Calculated properties

bare (111)-oriented platinum surface, surface Pt atom (bonded to H and 9 Pt, and to Si of the adsorbate; 0.2 Å above the adsorbate-free surface's top heavy atom) beside reacted SiH(NMe2)3 (split into C6H18N3Si (on Pt) and H (on Pt)), adsorbed at a surface density of 0.94 × 10¹⁴ per cm²
functional: r²SCAN ΔSCF on r²SCAN+rVV10 geometries
remark: its lab check passed, but had no case like this; other products may be lower
Pt 4f7/2 core-level binding energy relative to EF (calibrated against one experimental peak): 71.78 eV
XPS chemical shift of Pt 4f7/2 from the substrate component: 0.72 eV
Pt 4f7/2 initial-state shift vs. the substrate line: 0.14 eV
screening component of the substrate-referenced platinum 4f7/2 binding-energy shift: 0.58 eV